Calculated properties

We ran DFT (PBEsol) on the (100) surface plane of Ba1 P2 Sr1 Zn1 [Cmc2_1] (t_film = 6.4 Å) and found that its E_surf is 0.84 J/m2.
When the (11-20) surface plane of Al1 Au1 Ni1 Zr1 [P-3m1] (t_film = 10.6 Å) is calculated with r2SCAN+rVV10, the E_surf is 2.05 J/m2.
When the (10-10) surface of RhCo [P-3m1] (9.0 Å film) is calculated with DFT (r2SCAN) (remark: doubtful), the E_surf is 2.41 J/m2.
When the (110) surface of VNbO4 [C2/m] (3.7 Å film) is calculated with hybrid DFT (HSE06), the E_surf is 0.67 J/m2.